At the DFT (LDA) level, Y replacing Hf (YHf) in Cu3Au-type HfIr$_{3}$ (1 out of 8) shows a density of states within about 0.4 eV of the Fermi level of 0.746 states/eV per atom.

At the DFT (r2SCAN) level, Sb replacing Si (SbSi) in LaMn$_{2}$Si$_{2}$ (space group I4/mmm) (-1.5% equibiaxial strain parallel to (001), Sb doping level 25%) shows a density of states within about 0.4 eV of the Fermi level of 0.476 states/eV per atom, a spin polarisation near the Fermi level of -17.02 %, a net spin moment of the cell of 8.306 μB and a largest spin moment on one atom of 2.282 μB.

According to AM05, Cr replacing Fe (CrFe) in FePd$_{4}$ (space group R$\bar{3}$m) (with 25% chromium) has a density of states within about 0.4 eV of the Fermi level of 1.330 states/eV per atom, a spin polarisation near the Fermi level of -1.87 %, a net spin moment of the cell of 13.06 μB and a largest spin moment on one atom of 2.993 μB.

At the DFT (LDA) level, the NiAs-type zirconium monotelluride (11$\bar{2}$0) surface (space group P6$_{3}$/mmc) (t$_{film}$ = 7.4 Å) shows a density of states within about 0.4 eV of the Fermi level of 0.669 states/eV per atom.

At the DFT (PBEsol) level, O replacing N (ON) (site 6 of 6) in Hf$_{2}$Zr$_{3}$TiN$_{6}$ (space group P3m1) (with 5.56% oxygen) shows a density of states within about 0.4 eV of the Fermi level of 0.335 states/eV per atom.

According to AM05, Si$_{2}$CGe (space group Pmn2$_{1}$) has a density of states within about 0.4 eV of the Fermi level of 0.134 states/eV per atom.

At the DFT (r2SCAN) level, a neutral Pt vacancy defect (VPt) in α-TiPt (32-atom simulation cell) shows a density of states within about 0.4 eV of the Fermi level of 0.898 states/eV per atom.

According to DFT (r2SCAN), a neutral Au-on-Mg antisite in B2 MgAu (space group Pm-3m) (32-atom cell) has a density of states within about 0.4 eV of the Fermi level of 0.284 states/eV per atom.